According to TASK on r²SCAN geometries, SnO2 (P42/mnm) with As on 2.08% of the Sn sites (5.7×10²⁰ cm⁻³) (periodic array of neutral dopants, at the undoped r2SCAN lattice, no spin-orbit coupling) (remark: the same calculation in HSE06 missed its lab check) has an optical band gap widening of the undoped host with the same number of electrons in the rigid-band model of 0.956 eV, an optical effective mass of the undoped host in the rigid-band approximation at the same electron concentration of 0.358 m_0 and an unscreened intraband plasma energy ħω_p of the dopant-free host with the Fermi level rigidly shifted to the same electron density of 1.49 eV.

At the LAK on r²SCAN geometries level, InSb (F-43m) with Sn replacing 1.56% of the In atoms (2.3×10²⁰ cm⁻³) (periodically arranged neutral impurities, cell dimensions from r2SCAN+rVV10 for the undoped crystal, no spin-orbit interaction) (remark: the same calculation in HSE06 missed its lab check; the sampled k-points may miss some valleys) shows an absorption-edge upshift ΔE (undoped host + jellium, same electron concentration n) of 0.806 eV, a Drude effective mass of the pure host with as many conduction electrons on a homogeneous positive background of 0.165 m_0 and an unscreened ħω_p (undoped host, same electron count, jellium background) of 1.37 eV.

According to LAK on r²SCAN geometries, cubic ZnS (F-43m) with Cl on 6.25% of the S sites (1.6×10²¹ cm⁻³) (periodic array of neutral dopants, at the undoped r2SCAN lattice, no spin-orbit coupling) (remark: the same calculation in HSE06 missed its lab check) has an optical band gap widening of the undoped host with the same number of electrons in the rigid-band model of 1.226 eV, an optical effective mass of the undoped host in the rigid-band approximation at the same electron concentration of 0.516 m_0 and an unscreened intraband plasma energy ħω_p of the dopant-free host with the Fermi level rigidly shifted to the same electron density of 2.07 eV.

At the HSE06 on r²SCAN geometries level, ZnTe (F-43m) with Li on 6.25% of the Zn sites (1.1×10²¹ cm⁻³) (periodic array of neutral dopants, at the undoped r2SCAN+rVV10 lattice, no spin-orbit coupling) (remark: this method missed its lab check) shows an optical band gap widening of 0.519 eV, a free-hole optical mass m_opt of 0.556 m_0 and an unscreened free-carrier plasma energy of 1.66 eV.

According to TASK on r²SCAN geometries, Ge:V (Fd-3m, [V] = 6.8×10²⁰ cm⁻³, 1.56% of Ge sites) (periodic neutral impurities, r2SCAN lattice of the undoped host, spin-orbit coupling neglected, conduction band minimum taken at the L point) (remark: the same calculation in HSE06 missed its lab check) has an optical band gap widening of 0.651 eV, a free-hole optical mass m_opt of 0.345 m_0 and an unscreened free-carrier plasma energy of 1.65 eV.

According to LAK on r²SCAN geometries, InSb (F-43m) with Si on 1.56% of the In sites (2.3×10²⁰ cm⁻³) (periodic array of neutral dopants, at the undoped r2SCAN+rVV10 lattice, no spin-orbit coupling) (remark: the same calculation in HSE06 missed its lab check) has an optical band gap widening of the undoped host with the same number of electrons in the rigid-band model of 0.809 eV, an optical effective mass of the undoped host in the rigid-band approximation at the same electron concentration of 0.165 m_0 and an unscreened intraband plasma energy ħω_p of the dopant-free host with the Fermi level rigidly shifted to the same electron density of 1.37 eV.

At the LAK on r²SCAN geometries level, In₂O₃ (Ia-3) doped on O sites at an atomic ratio Br/(Br + O) = 4.17% (1.9×10²¹ cm⁻³) (neutral dopants arranged periodically, fixed undoped r2SCAN cell, without spin-orbit interaction) (remark: the same calculation in HSE06 missed its lab check) shows an optical band gap widening of the undoped host with the same number of electrons in the rigid-band model of 1.680 eV, an optical effective mass of the undoped host in the rigid-band approximation at the same electron concentration of 0.463 m_0 and an unscreened intraband plasma energy ħω_p of the dopant-free host with the Fermi level rigidly shifted to the same electron density of 2.39 eV.

According to TASK on r²SCAN geometries, GaSb (F-43m) with Ge replacing 1.56% of the Sb atoms (2.7×10²⁰ cm⁻³) (periodically arranged neutral impurities, cell dimensions from r2SCAN+rVV10 for the undoped crystal, no spin-orbit interaction) (remark: the same calculation in HSE06 missed its lab check) has an optical band gap widening of 0.293 eV, a free-hole optical mass m_opt of 0.294 m_0 and an unscreened free-carrier plasma energy of 1.13 eV.

According to LAK on r²SCAN geometries, GaAlAs2 (P-4m2) with Mg on 3.12% of the Ga sites (3.4×10²⁰ cm⁻³) (ordered alloy, periodic array of neutral dopants, at the undoped r2SCAN lattice, no spin-orbit coupling) (remark: the same calculation in HSE06 missed its lab check) has a band-filling shift of the absorption edge for as many holes in the rigid bands of the dopant-free host of 0.153 eV, a rigid-band m*_opt of the dopant-free host at matched hole concentration of 0.483 m_0 and an unscreened ħω_p (undoped host, rigid bands, same hole concentration) of 0.988 eV.